Computed values

Compound & Case & Functional & Remark & Segregation energy from the film's middle (negative if favorable) [eV per Ti] \\
\hline
substrate-free ZrO$_2$ film 6 cation layers thick, cut parallel to the (111) plane of the monoclinic P21/c crystal & clean, 1 Ti-for-Zr substitution per surface cell of 49 Å², dopants in the outermost cation layer & r²SCAN+rVV10 & this method missed its lab check & -0.260 \\
a free-standing (111) film of 6 cation layers cut from monoclinic (P21/c) Hf0.5Zr0.5O2 & Hf and Zr in alternate planes, bare, doped with 1 Ti for Hf per 49 Å² cell, dopants in the second cation layer & r²SCAN on r²SCAN+rVV10 geometries & the same calculation in r2SCAN+rVV10 missed its lab check & -0.165 \\